formula & space group & functional & electronic density of states near the Fermi level (within about 0.4 eV) [states/eV per atom] \\
\hline
cubic Ti₄N & Pm-3m & r2SCAN meta-GGA & 0.947 \\
MoAl12 & Im-3 & DFT-LDA & 0.325 \\